{"formula": "HNMe2 adsorbed on bare rutile SnO2(110)", "case": "coverage 0.78 × 10¹⁴ cm⁻², molecular state", "xc": "r2SCAN+rVV10", "shortest N-Sn bond length between adsorbate and surface [angstrom]": 2.24, "closest H···O hydrogen-bonding contact, adsorbate N-H as donor [angstrom]": 1.91, "largest change in carbon-nitrogen bond length on adsorption [angstrom]": 0.027, "largest change in nitrogen-hydrogen bond length on adsorption [angstrom]": 0.027, "largest change in carbon-hydrogen bond length on adsorption [angstrom]": -0.014}